wurtzite aluminium nitride in P6$_3$mc, no. 186, Cr replacing Al, charge +2, spin 1/2, about Cs symmetry, nucleus: N with 1 Cr at 1.81 Å and 3 Al at 1.97 to 1.98 Å, 1.81 Å from the atom with the most spin | DD-PBE0 on HSE06 geometries | ¹⁴N isotropic hyperfine coupling constant: -4.37 MHz | ¹⁴N dipolar HFCC A$_{dip}$ (A∥ = A$_{iso}$ + 2A_dip): 2.84 MHz | quadrupolar coupling constant C$_Q$ for nitrogen-14: -1.04 MHz | spin-up minus spin-down electron count in the atom's Voronoi cell: -0.015 electrons